At the r²SCAN-D4//ωB97X-D3(BJ) level, the exchange reaction Ta(CH3)2I3(g) + Al(CH3)3(g) → Ta(CH3)3I2(g) + Al(CH3)2I(g) (remark: not checked against measurements) shows a reaction enthalpy ΔH_r (298 K) of -19.0 kJ/mol.
At the DD-PBE0 on r²SCAN geometries level, densified glassy SiO2 with a single Ni interstitial (in charge state 0, mean value across supercells) (remark: not checked against measurements; the glass is a bond-switching model; an electronic state is unsure) shows a migration energy barrier to a distance of 10 Å, referenced to the lowest site of 2.18 eV.
At the r²SCAN level, Mg on Ti's site next to interstitial H in rutile TiO2 (P42/mnm) (charge -1, C1 symmetry, local vibrational mode: the highest of 2, mainly a stretch of O-H) (remark: the perfect host has unstable modes in r2SCAN) shows a deuterium isotopic shift Δν in the harmonic approximation (D substituted for the defect H) of -968.4 cm^-1, a harmonic H/D frequency ratio with the defect's H replaced by D of 1.375 and a ¹⁶O → ¹⁸O isotope shift of the harmonic frequency for an O atom 0.97 Å from the defect H atom of -11.3 cm^-1.
According to HSE06 on r²SCAN geometries, an O atom (bonded to 1 In and 2 Ga; 3.43 Å from the defect) at an O vacancy holding one H (charge -1; as H on metal; the missing O was bonded to 1 In and 2 Ga; nearest metals Ga at 1.7 Å, Ga at 2.1 Å, Ga at 2.5 Å, In at 3.2 Å and In at 3.4 Å) in amorphous 1:2:1 indium-gallium-zinc oxide (remark: such values missed their lab check; a learned potential made the glass; metals trap two of the electrons, and in HSE06 such forms are almost never as stable as charge +1; includes a lasting rearrangement of the glass) has an oxygen-17 quadrupolar coupling C_Q of 5.81 MHz.
At the RPBE level, Ar diffusion along the coincidence interface of Rh(111) with Ti-terminated TiN(111) (matched at 16:13 surface cells, rotated by 13.9°, TiN strained by -0.4% and -0.4%) (remark: the same calculation in r2SCAN missed its lab check; an idealized interface) shows a substitutional Ar energy relative to the most stable Ar site there of 0.00 eV and a relative stability of the Ar_Rh–V_Rh pair (energy above the most stable Ar state there) of 0.24 eV.
According to HSE06 on r²SCAN geometries, a Zn atom (bonded to 4 O at 1.90 to 2.05 Å) in amorphous 1:4:1 indium-gallium-zinc oxide (quenched sample no. 4, free of defects) (remark: such values missed their lab check; a learned potential made the glass) has an electric quadrupole interaction constant C_Q(⁶⁷Zn) of 19.7 MHz.
At the r²SCAN level, near-interface oxygen vacancy in a-La2O3/a-HfO2 (0.5 Å into the amorphous HfO2 from interface 1, total charge +1, reaction: H in the O vacancy → the vacancy + H on a nearby anion) (remark: one path at one site in one model; the end is hardly a minimum; not checked against measurements) shows a reverse barrier of 0.00 eV and an E_FS − E_IS of 2.73 eV.
According to r²SCAN+rVV10, O2 adsorbed on bare GaP(110) (coverage 0.80 per nm², intact) (remark: at best metastable, as a reacted form is lower in r2SCAN+rVV10) has a deformation energy of the surface of 1.16 eV, a deformation energy of the adsorbate of 1.73 eV, an interaction term of the adsorption energy, with adsorbate and surface in their deformed geometries of -3.69 eV, a nonlocal vdW term of the adsorption energy of -0.14 eV, a ΔZPE_ads of 0.04 eV and a highest adsorbate harmonic frequency of 751 cm^-1.
At the r²SCAN on r²SCAN+rVV10 geometries level, reacted SiHCl3 (split into Cl2HSi (on Al) and Cl (on Al)) on bare Al(111) (coverage 0.91 per nm²) (remark: other products may be lower) shows a work function after adsorption of 4.73 eV.
At the r²SCAN level, an O atom (bonded to 2 Ga and 1 Zn; 2.89 Å from the defect) at an O vacancy (charge +2; the missing O was bonded to 2 Ga and 1 Zn; nearest metals Ga at 2.7 Å, Ga at 3.2 Å, Ga at 3.3 Å, Zn at 3.4 Å and Ga at 3.5 Å) in amorphous Ga-Zn oxide (Ga:Zn = 1:1) (remark: not checked against measurements; a learned potential made the glass; includes a lasting rearrangement of the glass; without the cell's charged background, about 0.2 eV higher per unit of positive charge; with the core hole its sign may differ) shows a ΔE_B(O 1s, initial state) with respect to the pristine-film O average of 0.23 eV and an initial-state O 1s core-level binding energy shift relative to the same atom in the defect-free structure of 0.03 eV.
According to LAK ΔSCF on r²SCAN geometries, the O atom (of those within 4 Å) whose 1s level changes most at an O vacancy holding one H (charge +1) in amorphous 3:1:1 indium-gallium-zinc oxide (remark: not checked against measurements; a learned potential made the glass; some sites include a lasting rearrangement of the glass) has a 1-sigma scatter of the oxygen 1s core-electron binding energy shift (ΔCEBE) across 24 sites of 0.46 eV.
According to harmonic transition-state theory on rev-vdW-DF2, SiHCl3* → SiCl3* + H* on the Si-terminated TaSi2(10-12) surface with 7.9 CH3/nm² preadsorbed (A = 1.53 nm²) (remark: this method missed its lab check on clean surfaces' barriers; the surface itself rearranges; the layer has a lower arrangement that the search missed; the barrier may be too low, as DFT didn't follow the whole path; may be too fast, as any rise to the separated fragments isn't counted) has a log10 of the forward rate constant in s⁻¹ at 200 °C of 2.6, a log10 of the forward rate constant in s⁻¹ at 300 °C of 4.4 and a log10 of the forward rate constant in s⁻¹ at 400 °C of 5.7.
At the r²SCAN molecular dynamics level, a recoiling Sb atom in GaSb (F-43m) (bonded to 4 Ga, 144-atom cell at 0 K, kicked along [0.75 0.4 1], 54° from pointing at a bonded neighbour, on a line that passes 1.4 Å from the Sb atom 4.1 Å ahead, one trajectory after a recoil of 13.1 eV) shows a time of maximum E_pot of 232.6 fs, a recoil atom displacement at peak potential energy of 4.25 Å, a shortest Ga-Ga interatomic distance in the supercell during the trajectory of 2.15 Å, a minimum Ga–Sb pair separation r_min attained in the simulation box of 2.28 Å and a shortest Sb-Sb interatomic distance in the supercell during the trajectory of 2.49 Å.
According to r²SCAN molecular dynamics, a recoiling Al atom in AlN (P63mc) (wurtzite structure, bonded to 4 N, 192-atom cell at 0 K, kicked along [-0.73 1 -0.27 -0.28], 43° from pointing at a bonded neighbour, on a line that passes 1.0 Å from the N atom 3.5 Å ahead, one trajectory after a recoil of 88.7 eV) has a distance between the recoiling atom and its original site 36.65 fs into the recoil of 3.91 Å, a distance between the recoiling atom and its original site 54.96 fs into the recoil of 4.07 Å, a distance between the recoiling atom and its original site 80.21 fs into the recoil of 3.93 Å, a distance between the recoiling atom and its original site 120.4 fs into the recoil of 3.50 Å, a distance between the recoiling atom and its original site 181.3 fs into the recoil of 3.41 Å and a distance between the recoiling atom and its original site 270.39 fs into the recoil of 3.32 Å.
At the optB88-vdW on rev-vdW-DF2 geometries level, an ordered monolayer of the thiol C12H10S (R-SH → RS* + H*, R = biphenyl-4-yl, H* on a surface anion) on uncovered (110) surface of SnO2 with the rutile structure (grafting density 3.11 molecules/nm², 2 per simulation cell) (remark: this kind of calculation missed its lab check; sensitive to the slab's thickness; such changes were mostly too negative) shows a Φ_coated − Φ_uncoated (step in E_vac at zero band bending) of -1.34 eV.
At the optB88-vdW on rev-vdW-DF2 geometries level, an ordered monolayer of the carboxylic acid C5H10O2 (R-COOH → RCOO* + ½ H2, R = butyl) on bare CoSi2(111), ending in a Si-Co-Si trilayer (grafting density 4.1 molecules/nm², 2 per simulation cell) (remark: this kind of calculation missed its lab check; such changes were mostly too negative; noisy by about 0.05 eV) shows a work function shift ΔΦ on coating of -2.54 eV.